Simulation summary

According to PBE0-D3(BJ)//ωB97X-D3(BJ), the gas-phase dissociative electron attachment e⁻ + SiF3(NHtBu) → SiF2(NHtBu) + F⁻ (remark: not checked against measurements) has a thermodynamic energy threshold E_thr at 0 K of 3.53 eV.